* In1 Pt1 Rh2 (P4/mmm): GGA-PBEsol (remark: without LO-TO splitting) maximum zone-center phonon frequency (no LO-TO splitting) 223 cm^-1
* Cs2AuAs (Cmcm): r²SCAN (remark: without LO-TO splitting) maximum zone-center phonon frequency (no LO-TO splitting) 200 cm^-1